Calculated properties

Sc2S3 (No. 70), 1.5 GPa / DD-r2SCANH / calculated band gap: 2.14 eV [expt.: Sc2S3 (Fddd) at ambient pressure: band gap = 2.8 eV]